First-principles data

[r²SCAN] CuAgBiO4 in P-1 (remark: doubtful): ΔH_mix relative to Cu2BiO4 (I41/a) and Ag2BiO4 (I41/a) = 4.417 meV/atom